Computed values

BaLaCuO4 (I4mm)
functional: r2SCAN meta-GGA
mean atomic volume: 14.0 Å3/atom

Ba2Pb2Ti3O10 (C2)
functional: HSE06 hybrid DFT
computed minimum direct energy gap: 3.63 eV

C15 LaOs2 (Fd-3m), (111) surface
functional: DFT (PBE)
workfunction: 2.41 eV

lithium hexafluorogermanate (P-31m)
functional: r2SCAN+rVV10
average electron effective mass: 0.88 m_e